First-principles data

Y₆C₃SeS₂ in C2/m | GGA-PBEsol | B0 109 GPa
FeAsS₄ in C2/m | rVV10 (remark: not the ground state) | B0 45 GPa
Zn₂InN in P6₃/mmc | DFT-LDA | mean atomic volume 14.5 Å^3/atom
KNaTa₂O₆ in Fm-3m, (001) in-plane biaxial strain of -3% | MACE-MPA-0 (machine-learned potential) | total energy per atom referenced to zero strain 35.14 meV per atom | mean in-plane stress σ∥ (positive = tensile) -15.71 GPa